tetragonal TiNbRu2 (P4/mmm) by PBEsol (remark: without LO-TO splitting) -> maximum zone-center phonon frequency (no LO-TO splitting) 297 cm^-1
tetragonal AlNbO4 (P-4m2) by PBE (remark: without LO-TO splitting) -> maximum zone-center phonon frequency (no LO-TO splitting) 709 cm^-1
trigonal ordered AlP0.5Sb0.5 (P3m1), -1% uniaxial strain along [11-20] by PET-OMAD-S+D3(BJ) (machine-learned potential) (remark: without LO-TO splitting) -> maximum zone-center phonon frequency (no LO-TO splitting) 417 cm^-1
cubic CsPbCl3 (Pm-3m) by SevenNet-0 (machine-learned potential) (remark: without LO-TO splitting) -> maximum zone-center phonon frequency (no LO-TO splitting) 105 cm^-1